Formula  Space group  Case  Method  Remark  Result
LaYIr2Zn  Pmmn  2 + 2 superlattice  PBEsol  -  density of states within about 0.4 eV of the Fermi energy 0.583 states/eV per atom
NbMoAs4  P2/m  superlattice with a 1 + 1 repeat  rVV10  -  density of states within about 0.4 eV of the Fermi energy 0.373 states/eV per atom
MgCdY6Al4  P4/mmm  superlattice with a 1 + 1 repeat  LDA  -  density of states within about 0.4 eV of the Fermi energy 0.602 states/eV per atom
In2BPBi2  I-4m2  -  r2SCAN+D4  -  density of states within about 0.4 eV of the Fermi energy 0.212 states/eV per atom
YLuNi4Sb2  P-3m1  superlattice with a 2 + 2 repeat  PBEsol  -  density of states within about 0.4 eV of the Fermi energy 0.622 states/eV per atom
Fe2Co4AlGa  P4/nmm  2 + 2 superlattice  PBEsol+SOC  -  density of states within about 0.4 eV of the Fermi energy 0.513 states/eV per atom; highest spin moment of any atom 2.739 μ_B; maximum absolute local orbital moment 0.052 μ_B
In4SeS  R3m  superlattice with a 1 + 1 repeat  HISS  -  density of states within about 0.4 eV of the Fermi energy 0.264 states/eV per atom
W8CoNi  P4/n  2 + 2 superlattice  optPBE-vdW  -  density of states within about 0.4 eV of the Fermi energy 0.937 states/eV per atom; spin polarization P close to the Fermi level -5.97 %; highest spin moment of any atom 1.188 μ_B
TiMoCu  P4/nmm  -  MS0  -  density of states within about 0.4 eV of the Fermi energy 0.522 states/eV per atom
Ta4MoWFe2  P4/mmm  superlattice with a 1 + 1 repeat  LDA  -  density of states within about 0.4 eV of the Fermi energy 0.755 states/eV per atom; spin polarization P close to the Fermi level 8.93 %; Hill shear modulus 84.13 GPa; Hill-averaged Young's modulus 227.8 GPa; single-crystal elastic constant C11 405.5 GPa; single-crystal elastic constant C12 195.4 GPa
Cr2FeGa  Immm  -  PBEsol  -  density of states within about 0.4 eV of the Fermi energy 0.888 states/eV per atom
Ta2MoWN2  P4mm  1 + 1 superlattice  LDA  -  density of states within about 0.4 eV of the Fermi energy 0.278 states/eV per atom
Ni2PdPtSi2  P21/m  superlattice with a 2 + 2 repeat  PBEsol  -  density of states within about 0.4 eV of the Fermi energy 0.199 states/eV per atom
NiPtAu2Ag4  Pc  superlattice with a 2 + 2 repeat  r²SCAN  -  density of states within about 0.4 eV of the Fermi energy 0.452 states/eV per atom; spin polarization P close to the Fermi level -30.67 %; highest spin moment of any atom 0.801 μ_B
zeta′-Au5Sn  -  -  PBEsol  -  density of states within about 0.4 eV of the Fermi energy 0.281 states/eV per atom
CdNiSn2N4  I-4  superlattice with a 1 + 1 repeat  LAK  -  density of states within about 0.4 eV of the Fermi energy 0.285 states/eV per atom; spin polarization P close to the Fermi level -96.06 %; highest spin moment of any atom 1.560 μ_B
TaSbRh6  P4/mmm  1 + 1 superlattice  AM05  -  density of states within about 0.4 eV of the Fermi energy 0.700 states/eV per atom
AgIn2  P63/mmc  -  PBEsol  -  density of states within about 0.4 eV of the Fermi energy 0.343 states/eV per atom
V3Al  Pm-3n  -  AM05  -  density of states within about 0.4 eV of the Fermi energy 1.489 states/eV per atom
Ti2PdIrSiGe  P21  2 + 2 superlattice  HSE06  -  density of states within about 0.4 eV of the Fermi energy 0.404 states/eV per atom
NdYGa4Sb2  P4/mmm  1 + 1 superlattice  MS1  doubtful: the cells may be in different spin or electronic states, so their differences needn't come from the stated change  density of states within about 0.4 eV of the Fermi energy 0.586 states/eV per atom; spin polarization P close to the Fermi level 34.24 %; highest spin moment of any atom 2.699 μ_B
Hf4Os2Al3In3  P-6m2  1 + 1 superlattice  MS0  -  density of states within about 0.4 eV of the Fermi energy 0.617 states/eV per atom
Sc3CuPt  P2/c  2 + 2 superlattice  r²SCAN  -  density of states within about 0.4 eV of the Fermi energy 0.781 states/eV per atom
SrRhNiBi2  P4/nmm  -  r²SCAN  -  density of states within about 0.4 eV of the Fermi energy 0.633 states/eV per atom
PtCu3  I4/mmm  -  BLYP  -  density of states within about 0.4 eV of the Fermi energy 0.296 states/eV per atom
A15 Mo3Pt  Pm-3n  -  PBEsol  -  density of states within about 0.4 eV of the Fermi energy 0.957 states/eV per atom
Ca2Cu2BiSb  P-4m2  2 + 2 superlattice  LDA  -  density of states within about 0.4 eV of the Fermi energy 0.072 states/eV per atom
SrLaRh  Cmcm  -  PBEsol  -  density of states within about 0.4 eV of the Fermi energy 0.736 states/eV per atom
CdHgSeS  R-3m  2 + 2 superlattice  r²SCAN  -  density of states within about 0.4 eV of the Fermi energy 0.349 states/eV per atom
ZrTa3AlSn  Aem2  1 + 1 superlattice  LAK  -  density of states within about 0.4 eV of the Fermi energy 0.569 states/eV per atom
A15 V3Si  Pm-3n  -  r²SCAN  -  density of states within about 0.4 eV of the Fermi energy 1.181 states/eV per atom
Pd6CuAuIn2  P-1  superlattice with a 2 + 2 repeat  PBEsol  -  density of states within about 0.4 eV of the Fermi energy 0.435 states/eV per atom